Calculated properties

Formula, Case, Theory, Remark, Result
amorphous InGaZnO₄ with a low mass density of 5.24 g cm⁻³, "Zn atom (bonded to 4 O; 2.58 Å from the defect) at interstitial H (charge -1; as a hydroxyl; nearest metals In at 2.4 Å, In at 2.5 Å, Zn at 2.6 Å, Zn at 2.8 Å and Ga at 3.1 Å)", LAK on r2SCAN geometries, "such values missed their lab check; a learned potential made the glass; metals trap two of the electrons, and in HSE06 such forms are almost never as stable as charge +1; includes a lasting rearrangement of the glass; the sign means little, as η is near 1", ⁶⁷Zn quadrupole coupling C_Q (eQV_zz/h) -28.1 MHz
amorphous In-Ga-Zn oxide (In:Ga:Zn = 1:3:6), "Zn atom (bonded to 3 O and 1 H; to 4 O without the defect; 1.72 Å from the defect) at an O vacancy holding two H (charge 0; as two H on metals; the missing O was bonded to 1 Ga and 3 Zn; nearest metals Zn at 2.0 Å, Zn at 2.1 Å, Ga at 2.6 Å, Zn at 2.8 Å and Zn at 3.3 Å)", r²SCAN, such values missed their lab check; a learned potential made the glass, ⁶⁷Zn quadrupole coupling C_Q (eQV_zz/h) -19.7 MHz; electric-field-gradient (EFG) asymmetry η 0.52
amorphous InGaZnO_x (In/Ga/Zn molar ratio 2/1/1), "Zn atom (bonded to 4 O; 3.53 Å from the defect) at interstitial H (charge +1; as a hydroxyl; nearest metals Ga at 2.5 Å, In at 2.7 Å, In at 3.0 Å, In at 3.3 Å and Zn at 3.5 Å)", r²SCAN, such values missed their lab check; a learned potential made the glass, ⁶⁷Zn quadrupole coupling C_Q (eQV_zz/h) 26.3 MHz; electric-field-gradient (EFG) asymmetry η 0.75
amorphous oxide of In and Zn in the atomic ratio 1:3, "Zn atom (bonded to 4 O; 3.54 Å from the defect) at interstitial H (charge +1; as a hydroxyl; nearest metals Zn at 2.5 Å, In at 2.6 Å, Zn at 2.6 Å, Zn at 2.6 Å and Zn at 2.6 Å)", LAK on r2SCAN geometries, such values missed their lab check; a learned potential made the glass, ⁶⁷Zn quadrupole coupling C_Q (eQV_zz/h) 17.7 MHz
amorphous InGaZnO_x (In/Ga/Zn molar ratio 1/1/4), "Zn atom (bonded to 4 O; 3.86 Å from the defect) at an O vacancy holding two H (charge 0; as two H on metals; the missing O was bonded to 1 In and 3 Zn; nearest metals Zn at 1.9 Å, Zn at 2.1 Å, Zn at 2.3 Å, In at 2.6 Å and Zn at 3.1 Å)", HSE06 on r2SCAN geometries, such values missed their lab check; a learned potential made the glass, ⁶⁷Zn quadrupole coupling C_Q (eQV_zz/h) -24.9 MHz
amorphous In-Ga-Zn oxide (In:Ga:Zn = 1:1:2), "Zn atom (with a share of the trapped electrons; neighbours O at 1.93, 2.01 and 2.04 Å; nearest metal Zn at 2.47 Å; 2.51 Å from the defect) at interstitial H (charge -1; as a hydroxyl; nearest metals Ga at 2.3 Å, Zn at 2.4 Å, Zn at 2.5 Å, Ga at 2.6 Å and In at 2.8 Å)", r²SCAN, "such values missed their lab check; a learned potential made the glass; metals trap two of the electrons, and in HSE06 such forms are almost never as stable as charge +1; includes a lasting rearrangement of the glass; the sign means little, as η is near 1", ⁶⁷Zn quadrupole coupling C_Q (eQV_zz/h) -20.0 MHz; electric-field-gradient (EFG) asymmetry η 0.96
amorphous oxide of In and Zn in the atomic ratio 1:1, "Zn atom (bonded to 4 O; 3.97 Å from the defect) at interstitial H (charge +1; as a hydroxyl; nearest metals Zn at 2.4 Å, Zn at 2.6 Å, In at 2.6 Å, In at 2.8 Å and In at 3.0 Å)", LAK on r2SCAN geometries, such values missed their lab check; a learned potential made the glass, ⁶⁷Zn quadrupole coupling C_Q (eQV_zz/h) 17.1 MHz
amorphous InGaZnO_x (In/Ga/Zn molar ratio 4/2/3), "Zn atom (bonded to 5 O; 2.36 Å from the defect) at interstitial H (charge -1; as a hydroxyl; nearest metals Zn at 2.4 Å, In at 2.6 Å, In at 2.6 Å, In at 3.0 Å and In at 3.0 Å)", r²SCAN, "such values missed their lab check; a learned potential made the glass; it may ionize in a larger cell; metals trap two of the electrons, and in HSE06 such forms are almost never as stable as charge +1; includes a lasting rearrangement of the glass", ⁶⁷Zn quadrupole coupling C_Q (eQV_zz/h) -10.7 MHz; electric-field-gradient (EFG) asymmetry η 0.85